Task: estimate the r²SCAN+rVV10 result for the perovskite modification of CaHfO3 ((001) film at -2% biaxial strain, space group P21/m) (remark: not checked against measurements).
Answer: average bond length at the Ca sites 2.412 Å, shortest Ca–ligand distance 2.280 Å, effective coordination number of Ca 6.4, largest Ca displacement magnitude u_max from ideal positions 0.31 Å, average bond length at the Hf sites 2.065 Å and shortest Hf–ligand distance 2.047 Å